compound  space group  system  functional  remark  net moment [μB/atom]
Sr2RuSnO6  C2/m  +0.5% uniaxial strain along [100]  PBE  -  0.20
Sr3Mg2Eu2P6  Pbam  -  PBE+U  -  1.00
Fe2CoNi  P-6m2  -1% biaxial strain in the (11-20) plane  PBEsol  -  1.50
Li8CoSe6  P6_3cm  -  PBE  not the ground state; doubtful  0.24